Simulation summary

Formula  Space group  Case  Method  Vacuum work function [eV]
(110) Mg3ScNi4 surface  P4/mmm  8.7 Å thin film  r²SCAN+rVV10  3.99
AgCu  P4/nmm  (100) surface, 5.7 Å film  r²SCAN+SOC  4.25